{"formula": "detachment of acac from SiH in SiHOC(CH3)(CHC(CH3)(O))* on Rh(100), with both fragments remaining adsorbed", "case": "acac: acetylacetonate", "xc": "harmonic transition-state theory on optB88-vdW//rev-vdW-DF2", "remark": "the same calculation in rev-vdW-DF2 missed its lab check on barriers; the barrier may be too low, as DFT didn't follow the whole path", "200 °C forward rate constant, log10(k/s⁻¹)": 9.3, "300 °C forward rate constant, log10(k/s⁻¹)": 9.9, "400 °C forward rate constant, log10(k/s⁻¹)": 10.3, "common logarithm of the rate constant of the back reaction in s⁻¹ per site, at 300 °C and unit coverages": 6.7}
{"formula": "the reaction Ru(dmpd)2* → Ru(CH3C(CH)CHC(CH2)CH3)(dmpd)* + H* on Ru(0001)", "case": "dmpd: 2,4-dimethylpentadienyl", "xc": "harmonic transition-state theory on r2SCAN+rVV10//rev-vdW-DF2", "remark": "the same calculation in rev-vdW-DF2 missed its lab check on barriers", "200 °C forward rate constant, log10(k/s⁻¹)": 11.9, "300 °C forward rate constant, log10(k/s⁻¹)": 12.1, "400 °C forward rate constant, log10(k/s⁻¹)": 12.3, "common logarithm of the rate constant of the back reaction in s⁻¹ per site, at 300 °C and unit coverages": -16.9}
{"formula": "the reaction SiHCl3* → SiCl3* + H* on Si-terminated C54-TiSi2(111) precovered with 10.3 Cl per nm²", "case": "1.36 nm² cell", "xc": "harmonic transition-state theory on optB88-vdW//rev-vdW-DF2", "remark": "the same calculation in rev-vdW-DF2 missed its lab check on clean surfaces' barriers; the surface itself rearranges; the layer rearranges into a lower form than its reference; the layer has a lower arrangement that the search missed; the barrier may be too high, as the path starts above the reactants' lowest state; counts from the reactant's rearranged layer; the top may be too high, as its layer is in a higher form than the reactant's; may include a further rebuilding of the surface; a lower path, on which other bonds change too, may exist; may be too fast, as any rise to the separated fragments isn't counted", "200 °C forward rate constant, log10(k/s⁻¹)": -3.7, "300 °C forward rate constant, log10(k/s⁻¹)": -0.8, "400 °C forward rate constant, log10(k/s⁻¹)": 1.3}
{"formula": "reaction Ir(acac)(CO)2* → Ir(acac)(CO)* + CO* on Ir(111) precovered with 2.5 acac per nm²", "case": "1.61 nm² cell, acac: acetylacetonate", "xc": "harmonic transition-state theory on optB88-vdW//rev-vdW-DF2", "remark": "the same calculation in rev-vdW-DF2 missed its lab check on clean surfaces' barriers; may be too fast, as any rise to the separated fragments isn't counted", "200 °C forward rate constant, log10(k/s⁻¹)": 11.2, "300 °C forward rate constant, log10(k/s⁻¹)": 11.6, "400 °C forward rate constant, log10(k/s⁻¹)": 11.9, "common logarithm of the reaction probability per surface collision from the gas phase at 300 °C, layer blocking not included": 0.0}
{"formula": "the reaction CH2CHCH2O* → CH2CHCHO* + H* on Ni(111)", "xc": "harmonic transition-state theory on r2SCAN+rVV10//rev-vdW-DF2", "remark": "the same calculation in rev-vdW-DF2 missed its lab check on barriers", "200 °C forward rate constant, log10(k/s⁻¹)": 8.2, "300 °C forward rate constant, log10(k/s⁻¹)": 9.1, "400 °C forward rate constant, log10(k/s⁻¹)": 9.7, "common logarithm of the rate constant of the back reaction in s⁻¹ per site, at 300 °C and unit coverages": 5.5}
{"formula": "HCOOH* → HCOO* + H* on Mo(321) precovered with 6.3 Br/nm²", "case": "1.11 nm² cell", "xc": "harmonic transition-state theory on rev-vdW-DF2", "remark": "this method missed its lab check on clean surfaces' barriers", "200 °C forward rate constant, log10(k/s⁻¹)": 11.3, "300 °C forward rate constant, log10(k/s⁻¹)": 11.8, "400 °C forward rate constant, log10(k/s⁻¹)": 12.1, "common logarithm of the rate constant of the back reaction in s⁻¹ per site, at 300 °C and unit coverages": 1.6}
{"formula": "CH2C(C)CH(ads) → CH2CC(ads) + CH(ads) on Al/Cu-terminated θ CuAl2(101)", "xc": "harmonic transition-state theory on rev-vdW-DF2", "remark": "this method missed its lab check on barriers", "200 °C forward rate constant, log10(k/s⁻¹)": -1.8, "300 °C forward rate constant, log10(k/s⁻¹)": 0.8, "400 °C forward rate constant, log10(k/s⁻¹)": 2.7, "common logarithm of the rate constant of the back reaction in s⁻¹ per site, at 300 °C and unit coverages": 6.1}
{"formula": "Al(CH3CH(CH2)CH3)3I* → Al(CH3CH(CH2)CH3)2I* + CH3CH(CH2)CH3* on the Al-terminated D0₂₃ ZrAl3(110) surface", "xc": "harmonic transition-state theory on r2SCAN+rVV10//rev-vdW-DF2", "remark": "the same calculation in rev-vdW-DF2 missed its lab check on barriers; an adsorbate has partly split; an earlier saddle may be higher; the saddle is mainly another motion than the bond's breaking", "200 °C forward rate constant, log10(k/s⁻¹)": 2.4, "300 °C forward rate constant, log10(k/s⁻¹)": 4.1, "400 °C forward rate constant, log10(k/s⁻¹)": 5.3}
{"formula": "H–P bond cleavage in adsorbed PH, leaving H* and P*, on CoSi2(110) with mixed Co/Si termination", "xc": "harmonic transition-state theory on optB88-vdW//rev-vdW-DF2", "remark": "the same calculation in rev-vdW-DF2 missed its lab check on barriers", "200 °C forward rate constant, log10(k/s⁻¹)": 11.3, "300 °C forward rate constant, log10(k/s⁻¹)": 11.7, "400 °C forward rate constant, log10(k/s⁻¹)": 12.0, "common logarithm of the rate constant of the back reaction in s⁻¹ per site, at 300 °C and unit coverages": 8.6}
{"formula": "reaction Si3H8* → SiH3SiHSiH3* + H* on Si-terminated IrSi(011) (axes b < a < c) precovered with 2.5 CH2CHCH2 per nm²", "case": "1.57 nm² cell", "xc": "harmonic transition-state theory on rev-vdW-DF2", "remark": "this method missed its lab check on clean surfaces' barriers; it may split as it lands; the layer rearranges into a higher form than its reference, and a lower one may exist", "200 °C forward rate constant, log10(k/s⁻¹)": 3.8, "300 °C forward rate constant, log10(k/s⁻¹)": 5.2, "400 °C forward rate constant, log10(k/s⁻¹)": 6.2}
{"formula": "Si2H6* → SiH3SiH2* + H* on a NiSi(111) slab (Ni/Si-terminated) with a preadsorbed Cp coverage of 1.9 nm⁻²", "case": "1.54 nm² cell", "xc": "harmonic transition-state theory on RPBE//rev-vdW-DF2", "remark": "getting through the layer probably has a higher barrier; the reactant is unbound in this method, so this means little", "200 °C forward rate constant, log10(k/s⁻¹)": 9.8, "300 °C forward rate constant, log10(k/s⁻¹)": 10.1, "400 °C forward rate constant, log10(k/s⁻¹)": 10.2}
{"formula": "the reaction Mo(CO)6* → Mo(CO)5* + CO* on Si-terminated tetragonal MoSi2(112) precovered with 4.8 H per nm²", "case": "1.65 nm² cell", "xc": "harmonic transition-state theory on RPBE//rev-vdW-DF2", "remark": "may be too fast, as any rise to the separated fragments isn't counted; the reactant is unbound in this method, so this means little", "200 °C forward rate constant, log10(k/s⁻¹)": -5.2, "300 °C forward rate constant, log10(k/s⁻¹)": -2.4, "400 °C forward rate constant, log10(k/s⁻¹)": -0.4}
{"formula": "the reaction CH2CHCH* → CHCHCH* + H* on Pt(111)", "xc": "harmonic transition-state theory on optB88-vdW//rev-vdW-DF2", "remark": "the same calculation in rev-vdW-DF2 missed its lab check on barriers", "200 °C forward rate constant, log10(k/s⁻¹)": 4.5, "300 °C forward rate constant, log10(k/s⁻¹)": 6.0, "400 °C forward rate constant, log10(k/s⁻¹)": 7.1, "common logarithm of the rate constant of the back reaction in s⁻¹ per site, at 300 °C and unit coverages": 7.0}
{"formula": "reaction Co(iPr-amd)2* → Co(CH3CH(CH3)NC(CH3)NC(CH3)CH3)(iPr-amd)* + H* on Co/Si-terminated CoSi(100) precovered with 5.1 Cl per nm²", "case": "1.56 nm² cell, iPr-amd: N,N'-diisopropylacetamidinate", "xc": "harmonic transition-state theory on RPBE//rev-vdW-DF2", "remark": "includes a transfer of charge that depends on the cell, and is probably overstated; may be too fast, as any rise to the separated fragments isn't counted; may be bound too weakly, as this method favours another spin", "200 °C forward rate constant, log10(k/s⁻¹)": -11.1, "300 °C forward rate constant, log10(k/s⁻¹)": -7.2, "400 °C forward rate constant, log10(k/s⁻¹)": -4.4}
{"formula": "the reaction CH3NH* → CH2NH* + H* on Al/Ru-terminated RuAl(110)", "xc": "harmonic transition-state theory on rev-vdW-DF2", "remark": "this method missed its lab check on barriers", "200 °C forward rate constant, log10(k/s⁻¹)": 9.0, "300 °C forward rate constant, log10(k/s⁻¹)": 9.6, "400 °C forward rate constant, log10(k/s⁻¹)": 10.1, "common logarithm of the rate constant of the back reaction in s⁻¹ per site, at 300 °C and unit coverages": 4.7}
{"formula": "reaction Al(N(CH3)2)* + H* → Al* + HN(CH3)2* on Al/Cu-terminated η2-CuAl(001) (axes b < c < a)", "xc": "harmonic transition-state theory on rev-vdW-DF2", "remark": "this method missed its lab check on barriers; the saddle is only one stage's, and another may be higher; a lower path, on which other bonds change too, may exist; DFT didn't follow the whole path", "log₁₀(k1/s⁻¹), forward step, per site with θ = 1 for each adsorbed reactant, T = 200 °C": -2.6, "log₁₀(k1/s⁻¹), forward step, per site with θ = 1 for each adsorbed reactant, T = 300 °C": 0.3, "log₁₀(k1/s⁻¹), forward step, per site with θ = 1 for each adsorbed reactant, T = 400 °C": 2.4, "common logarithm of the rate constant of the back reaction in s⁻¹ per site, at 300 °C and unit coverages": 3.1}
{"formula": "the reaction Al(CH3CH(CH2)CH3)(dmap)* → Al(CH3CH(CH2)CH3)* + dmap* on Al-terminated NiAl(100)", "case": "dmap: 1-dimethylamino-2-propoxide", "xc": "harmonic transition-state theory on RPBE//rev-vdW-DF2", "remark": "DFT didn't follow the whole path", "200 °C forward rate constant, log10(k/s⁻¹)": 6.8, "300 °C forward rate constant, log10(k/s⁻¹)": 7.9, "400 °C forward rate constant, log10(k/s⁻¹)": 8.7, "common logarithm of the rate constant of the back reaction in s⁻¹ per site, at 300 °C and unit coverages": 2.9}